Computed values

Bi3O10SbSi2 in P1 by r²SCAN (remark: doubtful: the cell is unstable against strain in DFT) -> bulk elastic modulus 65 GPa
FePtRhV in Pmmm by PBEsol (remark: doubtful) -> bulk elastic modulus 240 GPa
AuK5O2Te in P4/mmm by MACE-MPA-0+D3(BJ) (machine-learned potential) -> bulk elastic modulus 24 GPa
AsSeCl in P63mc by rev-vdW-DF2 -> bulk elastic modulus 29 GPa
CuIrW2 in I4/mmm by PBEsol -> bulk elastic modulus 300 GPa
Ga8Ni3Pd in Pm-3m by PBEsol -> bulk elastic modulus 120 GPa
Al2InN4Sc in R-3m by PET-OMat-S+D3(BJ) (machine-learned potential) -> bulk elastic modulus 211 GPa
NiRh5 in P-6m2 by PET-OMat-S (machine-learned potential) -> bulk elastic modulus 228 GPa
Hg2Br3I in Cm by LDA -> bulk elastic modulus 15 GPa
Ga5PAsSb3 in R3m by PBEsol -> bulk elastic modulus 58 GPa
magnesium germanium nitride (MgGeN2) in I-42d by PBEsol -> bulk elastic modulus 156 GPa
MoRh6Ga in P4/mmm by SevenNet-l3i5 (machine-learned potential) -> bulk elastic modulus 248 GPa
Hf2ZrAlC4 in Pmmm by PBEsol -> bulk elastic modulus 227 GPa
Al3BaSi in I4mm by PET-MAD-S 1.6 (machine-learned potential) -> bulk elastic modulus 60 GPa
F6GeInLi in P312 by PBEsol -> bulk elastic modulus 30 GPa
CGe4Si in P3m1 by GFN1-xTB (tight binding) -> bulk elastic modulus 90 GPa
Hf5Hg in P4/mmm by PBEsol -> bulk elastic modulus 111 GPa
Al2Au3PdZr2 in P3m1 by MACE-MPA-0 (machine-learned potential) -> bulk elastic modulus 133 GPa
GeRuTa in P-6m2 by HSE06 -> bulk elastic modulus 246 GPa
Al3As4GaIn2P2 in Cm by PBEsol -> bulk elastic modulus 69 GPa
Mg4O3S in Amm2 by MACE-MPA-0 (machine-learned potential) -> bulk elastic modulus 72 GPa
Hf2InN in R-3m by MACE-MPA-0 (machine-learned potential) -> bulk elastic modulus 139 GPa
YSbV2O8 in P2 by PBEsol -> bulk elastic modulus 51 GPa
BaBi in P-6m2 by SG4 -> bulk elastic modulus 28 GPa
HfTiMn4 in F-43m by PBEsol -> bulk elastic modulus 217 GPa
GaHf3In2Ir3Mg3 in Imm2 by PET-OMAD-S (machine-learned potential) -> bulk elastic modulus 142 GPa
Br4F4Pb3Sn in Cm by rVV10 -> bulk elastic modulus 24 GPa
B2Ga2P3Sb in R3m by PET-MAD-S 1.6 (machine-learned potential) -> bulk elastic modulus 102 GPa
MgScIrNi in F-43m by HISS -> bulk elastic modulus 141 GPa
BaLi4N2 in I4_1/amd by PET-OMAD-S (machine-learned potential) -> bulk elastic modulus 51 GPa
Al2CuTi in R3m by PET-OMat-S (machine-learned potential) -> bulk elastic modulus 104 GPa
Cl6LiNa2Rh in R3 by vdW-DF -> bulk elastic modulus 17 GPa